1. B20 ruthenium monosilicide, -3% uniaxial strain along [001]: GGA-PBEsol (remark: without LO-TO splitting) highest zone-center phonon frequency 456 cm⁻¹
2. B20 PtAl [P213]: r2SCAN+rVV10 density of states within about 0.2 eV of the Fermi level 0.193 states/eV per atom